Relaxed structures from a DFT study of a neutral Y atom on In's site in clean InN(0001)-2×2 with In adatoms

They can include metastable forms and reference structures, such as a clean host or a free molecule. Learned potentials proposed many of the starting structures, and made any amorphous part.

A slab (B3F9H9In62N60Y, net moment 1 μB), relaxed in r2SCAN+rVV10 with the first 45 atoms held:
144
Lattice="12.2549 0 0 -6.1275 10.6131 0 0 0 30" pbc="T T F"
F 0.753 0.077 6
F 2.754 1.078 6
F 8.748 2.382 6
F 6.88 3.615 6
F 8.882 4.616 6
F 2.62 5.92 6
F 0.753 7.153 6
F 2.754 8.154 6
F -3.507 9.457 6
B 2.042 0 6.457
B 8.17 3.538 6.457
B 2.042 7.075 6.457
H 8.17 0 6.987
H -1.021 1.769 6.987
H 5.106 1.769 6.987
H 2.042 3.538 6.987
H -1.021 5.307 6.987
H 5.106 5.307 6.987
H -4.085 7.075 6.987
H -1.021 8.844 6.987
H 5.106 8.844 6.987
N 2.042 0 7.997
N 8.17 0 7.997
N -1.021 1.769 7.997
N 5.106 1.769 7.997
N 2.042 3.538 7.997
N 8.17 3.538 7.997
N -1.021 5.307 7.997
N 5.106 5.307 7.997
N -4.085 7.075 7.997
N 2.042 7.075 7.997
N -1.021 8.844 7.997
N 5.106 8.844 7.997
In 4.085 0 8.685
In 10.213 0 8.685
In 1.021 1.769 8.685
In 7.149 1.769 8.685
In -2.042 3.538 8.685
In 4.085 3.538 8.685
In 1.021 5.307 8.685
In 7.149 5.307 8.685
In -2.043 7.075 8.685
In 4.085 7.075 8.685
In -5.106 8.844 8.685
In 1.021 8.844 8.685
N 10.211 0.001 10.834
N 1.019 1.781 10.846
N 7.146 1.761 10.846
N -2.036 3.534 10.844
N 4.081 3.538 10.84
N 7.144 5.313 10.842
N -2.043 7.079 10.833
N 4.095 7.073 10.844
N 7.146 8.837 10.845
N 1.016 8.854 10.841
N -2.034 10.612 10.846
N 1.022 5.295 10.85
In 2.041 0.002 11.527
In 5.108 1.767 11.55
In 8.169 3.54 11.531
In -1.023 5.306 11.54
In 2.042 7.081 11.524
In 5.106 8.843 11.547
In -1.019 1.768 11.553
In 2.041 3.534 11.578
In 5.11 5.307 11.555
In 8.168 7.073 11.552
In -1.017 8.845 11.556
In 2.04 10.61 11.555
N 2.039 0.001 13.694
N 5.111 1.764 13.706
N 11.234 1.763 13.709
N 8.169 3.544 13.7
N -1.032 5.31 13.691
N 5.118 5.308 13.714
N 2.042 7.096 13.688
N 8.168 7.071 13.708
N -1.014 8.844 13.715
N 5.103 8.845 13.701
N 2.041 10.606 13.713
N 2.042 3.533 13.752
In 1.009 1.747 14.43
In 7.157 1.77 14.391
In -2.039 3.538 14.39
In 4.108 3.536 14.405
In 1.007 5.337 14.377
In 7.157 5.307 14.427
In -2.044 7.077 14.395
In 4.081 7.076 14.39
In 1.022 8.846 14.435
In 7.145 8.843 14.387
In -2.049 10.612 14.392
In 4.083 10.608 14.401
N -2.027 3.537 16.548
N 0.981 5.375 16.521
N -2.054 7.088 16.548
N 7.134 8.831 16.542
N 4.073 0 16.554
N 0.987 1.72 16.614
N 7.171 1.766 16.554
N 4.145 3.529 16.567
N 7.171 5.312 16.614
N 4.082 7.067 16.55
N 1.015 8.861 16.624
N 4.075 10.594 16.555
In 5.137 1.745 17.245
In 8.203 3.517 17.249
In 5.11 5.318 17.249
In 8.19 0.022 17.272
In 11.181 1.746 17.273
Y 2.034 3.576 17.276
In -1.039 5.33 17.266
In -4.069 7.113 17.261
In 2.051 7.069 17.263
In -1.057 8.845 17.262
In 5.102 8.835 17.274
In -4.089 10.561 17.263
N 5.125 1.717 19.394
N 8.207 3.521 19.439
N -0.995 5.286 19.374
N -4.056 7.113 19.442
N 5.098 8.824 19.378
N 8.182 0.021 19.466
N 11.178 1.748 19.462
N 5.087 5.295 19.459
N 2.061 7.019 19.454
N -1.06 8.836 19.452
N -4.089 10.558 19.45
N 2.059 3.524 19.567
In 7.172 5.32 19.834
In 1.021 8.82 19.833
In 0.989 1.726 19.896
In 4.124 3.498 20.148
In 7.186 1.795 20.223
In -2.02 3.538 20.29
In -2.034 7.055 20.281
In 4.079 7.069 20.301
In 7.131 8.817 20.304
In -2.087 10.574 20.265
In 4.081 10.583 20.306
In 1.016 5.31 20.372
In 5.202 1.598 22.273
In -1.065 5.321 22.281
In 5.109 8.832 22.279

A slab (B3F9H9In62N60Y), relaxed in r2SCAN+rVV10 with the first 45 atoms held:
144
Lattice="12.2549 0 0 -6.1275 10.6131 0 0 0 30" pbc="T T F"
F 0.753 0.077 6
F 2.754 1.078 6
F 8.748 2.382 6
F 6.88 3.615 6
F 8.882 4.616 6
F 2.62 5.92 6
F 0.753 7.153 6
F 2.754 8.154 6
F -3.507 9.457 6
B 2.042 0 6.457
B 8.17 3.538 6.457
B 2.042 7.075 6.457
H 8.17 0 6.987
H -1.021 1.769 6.987
H 5.106 1.769 6.987
H 2.042 3.538 6.987
H -1.021 5.307 6.987
H 5.106 5.307 6.987
H -4.085 7.075 6.987
H -1.021 8.844 6.987
H 5.106 8.844 6.987
N 2.042 0 7.997
N 8.17 0 7.997
N -1.021 1.769 7.997
N 5.106 1.769 7.997
N 2.042 3.538 7.997
N 8.17 3.538 7.997
N -1.021 5.307 7.997
N 5.106 5.307 7.997
N -4.085 7.075 7.997
N 2.042 7.075 7.997
N -1.021 8.844 7.997
N 5.106 8.844 7.997
In 4.085 0 8.685
In 10.213 0 8.685
In 1.021 1.769 8.685
In 7.149 1.769 8.685
In -2.042 3.538 8.685
In 4.085 3.538 8.685
In 1.021 5.307 8.685
In 7.149 5.307 8.685
In -2.043 7.075 8.685
In 4.085 7.075 8.685
In -5.106 8.844 8.685
In 1.021 8.844 8.685
N 10.211 0.002 10.833
N 1.009 1.769 10.838
N 7.157 1.758 10.841
N -2.036 3.536 10.846
N 1.012 5.306 10.841
N 7.154 5.317 10.838
N -2.043 7.077 10.833
N 4.09 7.084 10.841
N 7.147 8.837 10.846
N 1.017 8.851 10.842
N -2.037 10.601 10.841
N 4.084 3.539 10.856
In 2.041 0.003 11.536
In 5.12 1.745 11.539
In 2.014 3.535 11.547
In 8.168 3.541 11.536
In 5.123 5.33 11.547
In 2.041 7.078 11.537
In 11.232 1.769 11.56
In -1.026 5.307 11.552
In -4.084 7.077 11.559
In -1.015 8.839 11.56
In 5.109 8.849 11.552
In 2.044 10.605 11.559
N 2.041 0.015 13.703
N 5.145 1.702 13.683
N 11.219 1.765 13.715
N 1.962 3.531 13.695
N 8.157 3.545 13.704
N -1.043 5.311 13.704
N 5.152 5.373 13.696
N -4.074 7.086 13.714
N 2.042 7.076 13.704
N -1.005 8.823 13.715
N 5.113 8.866 13.704
N 2.053 10.589 13.714
In 10.212 -0.001 14.416
In 7.169 1.749 14.397
In 0.993 1.763 14.44
Y 4.086 3.536 14.384
In 10.202 3.539 14.4
In 0.992 5.314 14.398
In 7.169 5.329 14.44
In -2.042 7.075 14.416
In 4.093 7.105 14.397
In 1.027 8.836 14.445
In -5.102 8.853 14.401
In -2.035 10.586 14.396
N 4.085 0 16.553
N 10.211 0 16.567
N 1.019 1.772 16.627
N 7.147 1.768 16.555
N 4.083 3.54 16.613
N 10.21 3.539 16.554
N 1.018 5.307 16.556
N 7.149 5.312 16.627
N -2.043 7.076 16.566
N 4.086 7.078 16.555
N -5.107 8.847 16.555
N 1.022 8.845 16.628
In 8.185 0.03 17.282
In 5.108 1.762 17.294
In 11.199 1.772 17.277
In 8.183 3.512 17.272
In 2.05 3.569 17.301
In -1.024 5.305 17.279
In 5.077 5.316 17.297
In 2.059 7.046 17.273
In -4.07 7.109 17.282
In -1.053 8.846 17.277
In 5.107 8.845 17.279
In -4.069 10.588 17.272
N 5.111 1.759 19.395
N -1.021 5.306 19.38
N 5.106 8.844 19.38
N 8.19 0.037 19.469
N 11.196 1.772 19.459
N 8.189 3.509 19.456
N 2.056 3.573 19.488
N 5.079 5.317 19.479
N 2.064 7.043 19.457
N -4.061 7.117 19.468
N -1.054 8.846 19.459
N -4.064 10.584 19.455
In 1.025 8.846 19.841
In 1.019 1.766 19.85
In 7.16 5.314 19.852
In 10.221 -0.001 20.285
In 7.15 1.778 20.294
In -2.043 3.539 20.295
In 4.098 3.535 20.268
In 1.013 5.32 20.299
In -2.031 7.075 20.289
In 4.083 7.082 20.308
In -5.112 8.854 20.29
In -2.046 10.604 20.305
In 5.095 1.752 22.263
In -1.036 5.292 22.263
In 5.103 8.841 22.263

A slab (B3F9H9In62N60Y, net moment 1 μB), relaxed in r2SCAN+rVV10 with the first 45 atoms held:
144
Lattice="12.2549 0 0 -6.1275 10.6131 0 0 0 30" pbc="T T F"
F 0.753 0.077 6
F 2.754 1.078 6
F 8.748 2.382 6
F 6.88 3.615 6
F 8.882 4.616 6
F 2.62 5.92 6
F 0.753 7.153 6
F 2.754 8.154 6
F -3.507 9.457 6
B 2.042 0 6.457
B 8.17 3.538 6.457
B 2.042 7.075 6.457
H 8.17 0 6.987
H -1.021 1.769 6.987
H 5.106 1.769 6.987
H 2.042 3.538 6.987
H -1.021 5.307 6.987
H 5.106 5.307 6.987
H -4.085 7.075 6.987
H -1.021 8.844 6.987
H 5.106 8.844 6.987
N 2.042 0 7.997
N 8.17 0 7.997
N -1.021 1.769 7.997
N 5.106 1.769 7.997
N 2.042 3.538 7.997
N 8.17 3.538 7.997
N -1.021 5.307 7.997
N 5.106 5.307 7.997
N -4.085 7.075 7.997
N 2.042 7.075 7.997
N -1.021 8.844 7.997
N 5.106 8.844 7.997
In 4.085 0 8.685
In 10.213 0 8.685
In 1.021 1.769 8.685
In 7.149 1.769 8.685
In -2.042 3.538 8.685
In 4.085 3.538 8.685
In 1.021 5.307 8.685
In 7.149 5.307 8.685
In -2.043 7.075 8.685
In 4.085 7.075 8.685
In -5.106 8.844 8.685
In 1.021 8.844 8.685
N 10.21 0.002 10.833
N 1.01 1.771 10.839
N 7.155 1.758 10.844
N -2.036 3.536 10.847
N 1.013 5.305 10.843
N 7.152 5.317 10.84
N -2.043 7.078 10.833
N 4.09 7.082 10.843
N 7.147 8.838 10.846
N 1.018 8.85 10.843
N -2.036 10.602 10.844
N 4.084 3.539 10.857
In 2.041 0.004 11.533
In 5.119 1.748 11.543
In 2.017 3.535 11.55
In 8.167 3.541 11.534
In -1.026 5.307 11.548
In 5.121 5.327 11.55
In 2.041 7.078 11.536
In 5.108 8.849 11.548
In 11.231 1.768 11.557
In -4.083 7.077 11.556
In -1.014 8.84 11.558
In 2.043 10.605 11.559
N 2.041 0.015 13.704
N 5.142 1.709 13.694
N 11.218 1.764 13.714
N 1.969 3.532 13.703
N 8.158 3.546 13.705
N -1.041 5.312 13.701
N 5.148 5.367 13.703
N -4.073 7.087 13.713
N 2.042 7.077 13.706
N -1.003 8.824 13.716
N 5.112 8.865 13.701
N 2.051 10.588 13.717
In 7.172 1.749 14.392
In 0.99 1.762 14.434
Y 4.085 3.537 14.406
In 10.205 3.541 14.393
In 0.992 5.316 14.394
In 7.17 5.33 14.432
In -2.041 7.075 14.41
In 4.092 7.106 14.393
In 1.027 8.835 14.447
In -5.105 8.853 14.393
In -2.037 10.583 14.39
In 4.085 10.611 14.412
N -2.041 3.544 16.549
N 7.142 8.847 16.549
N 1.01 1.769 16.627
N 7.154 1.768 16.559
N 1.017 5.308 16.556
N 7.153 5.317 16.624
N -2.039 7.074 16.563
N 4.086 7.081 16.554
N 1.023 8.841 16.638
N -2.045 10.607 16.555
N 4.083 10.61 16.565
N 4.087 3.534 16.657
In 8.189 0.024 17.276
In 5.12 1.741 17.274
In 11.188 1.773 17.273
In 8.19 3.52 17.257
In 2.03 3.565 17.286
In -1.023 5.308 17.284
In 5.088 5.333 17.285
In 2.063 7.041 17.279
In -4.065 7.117 17.269
In -1.053 8.839 17.277
In 5.107 8.847 17.284
In -4.077 10.586 17.26
N 5.128 1.723 19.413
N 8.199 3.529 19.445
N -1.01 5.308 19.386
N 5.097 8.839 19.386
N -4.088 10.58 19.446
N 8.18 0.036 19.469
N 11.174 1.769 19.458
N 2.041 3.556 19.489
N 5.091 5.322 19.489
N 2.067 7.032 19.465
N -4.054 7.129 19.451
N -1.059 8.848 19.468
In 0.987 1.752 19.847
In 7.178 5.333 19.847
In 1.024 8.833 19.834
In 4.103 3.512 20.071
In 7.189 1.803 20.258
In -2.03 3.55 20.302
In 1.013 5.316 20.335
In -2.036 7.069 20.305
In 4.078 7.092 20.337
In 7.132 8.838 20.304
In -2.092 10.583 20.28
In 4.082 10.604 20.304
In 5.172 1.644 22.272
In -1.038 5.315 22.287
In 5.117 8.872 22.286

A slab (B3F9H9In62N60Y), relaxed in r2SCAN+rVV10 with the first 45 atoms held:
144
Lattice="12.2549 0 0 -6.1275 10.6131 0 0 0 30" pbc="T T F"
F 0.753 0.077 6
F 2.754 1.078 6
F 8.748 2.382 6
F 6.88 3.615 6
F 8.882 4.616 6
F 2.62 5.92 6
F 0.753 7.153 6
F 2.754 8.154 6
F -3.507 9.457 6
B 2.042 0 6.457
B 8.17 3.538 6.457
B 2.042 7.075 6.457
H 8.17 0 6.987
H -1.021 1.769 6.987
H 5.106 1.769 6.987
H 2.042 3.538 6.987
H -1.021 5.307 6.987
H 5.106 5.307 6.987
H -4.085 7.075 6.987
H -1.021 8.844 6.987
H 5.106 8.844 6.987
N 2.042 0 7.997
N 8.17 0 7.997
N -1.021 1.769 7.997
N 5.106 1.769 7.997
N 2.042 3.538 7.997
N 8.17 3.538 7.997
N -1.021 5.307 7.997
N 5.106 5.307 7.997
N -4.085 7.075 7.997
N 2.042 7.075 7.997
N -1.021 8.844 7.997
N 5.106 8.844 7.997
In 4.085 0 8.685
In 10.213 0 8.685
In 1.021 1.769 8.685
In 7.149 1.769 8.685
In -2.042 3.538 8.685
In 4.085 3.538 8.685
In 1.021 5.307 8.685
In 7.149 5.307 8.685
In -2.043 7.075 8.685
In 4.085 7.075 8.685
In -5.106 8.844 8.685
In 1.021 8.844 8.685
N 7.145 1.761 10.846
N -2.04 3.542 10.842
N 4.092 3.542 10.832
N 1.017 5.306 10.842
N 7.144 5.314 10.84
N -2.043 7.076 10.835
N 4.094 7.075 10.846
N 7.144 8.828 10.842
N 1.017 8.852 10.84
N -2.026 10.609 10.842
N 4.078 10.609 10.832
N 1.017 1.776 10.858
In 8.164 3.541 11.533
In 2.043 7.083 11.532
In -4.076 10.598 11.525
In 5.106 1.768 11.553
In 11.217 1.77 11.551
In 2.05 3.552 11.551
In -1.02 5.305 11.553
In 5.113 5.311 11.559
In 8.17 7.068 11.558
In -1.015 8.841 11.559
In 5.107 8.845 11.553
In 2.035 10.61 11.558
N 5.098 1.771 13.707
N 11.18 1.767 13.7
N 8.146 3.547 13.697
N 2.071 3.584 13.7
N -1.019 5.302 13.707
N 5.125 5.321 13.714
N 2.046 7.101 13.697
N 8.176 7.051 13.713
N -1.003 8.827 13.714
N 5.109 8.853 13.707
N -4.059 10.567 13.683
N 2.021 10.604 13.713
In 7.142 1.772 14.401
In 10.182 3.543 14.394
In 4.103 3.559 14.403
In 1.032 5.335 14.394
In 7.151 5.305 14.448
In -2.039 7.069 14.409
In 4.086 7.083 14.399
In 1.023 8.842 14.448
In 7.159 8.821 14.394
In -2.028 10.593 14.393
In 4.058 10.608 14.403
Y 1.023 1.766 14.468
N 10.209 -0.001 16.558
N 7.147 1.769 16.555
N 4.087 3.54 16.558
N 10.209 3.539 16.551
N 1.021 5.31 16.552
N 7.15 5.308 16.628
N -2.042 7.074 16.56
N 4.085 7.078 16.553
N -5.106 8.843 16.551
N 1.022 8.845 16.628
N -2.042 10.611 16.55
N 1.022 1.77 16.745
In 8.183 0.03 17.281
In 5.104 1.767 17.274
In 11.176 1.77 17.306
In 8.183 3.51 17.277
In 2.071 3.59 17.309
In -1.021 5.303 17.275
In 5.076 5.311 17.275
In -4.068 7.104 17.28
In 2.061 7.05 17.277
In -1.052 8.843 17.275
In 5.107 8.844 17.276
In -4.056 10.563 17.307
N 5.102 1.768 19.378
N -1.019 5.303 19.378
N 5.109 8.849 19.378
N 8.19 0.039 19.467
N 11.183 1.772 19.482
N 8.186 3.509 19.457
N 2.071 3.589 19.489
N 5.072 5.312 19.457
N 2.064 7.048 19.457
N -4.062 7.113 19.467
N -1.055 8.845 19.456
N -4.057 10.571 19.483
In 1.023 1.773 19.781
In 7.151 5.313 19.844
In 1.025 8.849 19.843
In 7.142 1.778 20.289
In 4.103 3.542 20.289
In 10.205 3.544 20.305
In 1.015 5.324 20.296
In -2.032 7.074 20.288
In 4.086 7.078 20.304
In 7.141 8.845 20.301
In -2.034 10.609 20.306
In 4.089 10.607 20.297
In 5.097 1.759 22.263
In -1.03 5.295 22.263
In 5.097 8.829 22.265

A slab (B3F9H9In62N60Y, net moment 1 μB), relaxed in r2SCAN+rVV10 with the first 45 atoms held:
144
Lattice="12.2549 0 0 -6.1275 10.6131 0 0 0 30" pbc="T T F"
F 0.753 0.077 6
F 2.754 1.078 6
F 8.748 2.382 6
F 6.88 3.615 6
F 8.882 4.616 6
F 2.62 5.92 6
F 0.753 7.153 6
F 2.754 8.154 6
F -3.507 9.457 6
B 2.042 0 6.457
B 8.17 3.538 6.457
B 2.042 7.075 6.457
H 8.17 0 6.987
H -1.021 1.769 6.987
H 5.106 1.769 6.987
H 2.042 3.538 6.987
H -1.021 5.307 6.987
H 5.106 5.307 6.987
H -4.085 7.075 6.987
H -1.021 8.844 6.987
H 5.106 8.844 6.987
N 2.042 0 7.997
N 8.17 0 7.997
N -1.021 1.769 7.997
N 5.106 1.769 7.997
N 2.042 3.538 7.997
N 8.17 3.538 7.997
N -1.021 5.307 7.997
N 5.106 5.307 7.997
N -4.085 7.075 7.997
N 2.042 7.075 7.997
N -1.021 8.844 7.997
N 5.106 8.844 7.997
In 4.085 0 8.685
In 10.213 0 8.685
In 1.021 1.769 8.685
In 7.149 1.769 8.685
In -2.042 3.538 8.685
In 4.085 3.538 8.685
In 1.021 5.307 8.685
In 7.149 5.307 8.685
In -2.043 7.075 8.685
In 4.085 7.075 8.685
In -5.106 8.844 8.685
In 1.021 8.844 8.685
N 7.144 1.761 10.848
N -2.041 3.541 10.844
N 4.092 3.541 10.834
N 1.018 5.305 10.843
N 7.145 5.313 10.842
N -2.042 7.076 10.835
N 4.094 7.075 10.846
N 7.145 8.829 10.842
N 1.017 8.853 10.841
N -2.026 10.61 10.845
N 4.077 10.61 10.833
N 1.016 1.776 10.858
In 8.163 3.539 11.534
In -1.02 5.305 11.549
In 2.043 7.082 11.529
In 5.107 8.845 11.549
In -4.077 10.6 11.524
In 5.107 1.768 11.556
In 11.219 1.769 11.551
In 2.049 3.55 11.551
In 5.113 5.311 11.556
In 8.17 7.069 11.554
In -1.014 8.841 11.556
In 2.035 10.611 11.56
N 5.099 1.771 13.716
N 11.184 1.768 13.703
N 8.146 3.544 13.703
N 2.068 3.579 13.704
N -1.018 5.301 13.704
N 5.125 5.321 13.715
N 2.046 7.098 13.695
N 8.176 7.054 13.711
N -1.002 8.827 13.714
N 5.109 8.854 13.705
N -4.061 10.572 13.685
N 2.02 10.607 13.721
In 7.142 1.772 14.409
In 10.185 3.543 14.39
In 4.1 3.561 14.399
In 1.031 5.334 14.39
In 7.152 5.307 14.439
In -2.038 7.066 14.401
In 4.086 7.086 14.393
In 1.024 8.839 14.442
In 7.158 8.823 14.389
In -2.031 10.59 14.387
In 4.06 10.609 14.4
Y 1.022 1.766 14.478
N 1.019 5.307 16.55
N 4.087 7.083 16.548
N 7.145 8.846 16.549
N 7.142 1.77 16.582
N -2.043 3.541 16.551
N 4.085 3.544 16.563
N 7.155 5.314 16.625
N -2.039 7.069 16.554
N 1.026 8.836 16.629
N -2.046 10.606 16.552
N 4.084 10.612 16.559
N 1.019 1.768 16.769
In 5.086 1.765 17.249
In 8.188 0.014 17.262
In 11.166 1.771 17.315
In 8.191 3.525 17.262
In 2.066 3.594 17.307
In -1.018 5.305 17.281
In 5.082 5.321 17.258
In 2.066 7.04 17.273
In -4.063 7.113 17.268
In -1.049 8.835 17.262
In 5.108 8.846 17.281
In -4.059 10.556 17.311
N 5.067 1.763 19.394
N -1.016 5.293 19.384
N 5.09 5.332 19.443
N -4.056 7.129 19.45
N -1.045 8.826 19.445
N 5.105 8.858 19.385
N 8.182 0.019 19.467
N 11.174 1.77 19.492
N 8.19 3.523 19.466
N 2.078 3.583 19.494
N 2.071 7.023 19.456
N -4.05 10.567 19.493
In 1.016 1.767 19.766
In 7.165 5.338 19.837
In 1.03 8.813 19.837
In 7.12 1.775 20.096
In 4.111 3.587 20.248
In -2.033 3.547 20.339
In 1.011 5.307 20.326
In -2.039 7.06 20.3
In 4.088 7.091 20.3
In 7.138 8.841 20.32
In -2.028 10.558 20.285
In 4.087 10.607 20.334
In 4.967 1.773 22.275
In -1.022 5.341 22.289
In 5.103 8.827 22.287
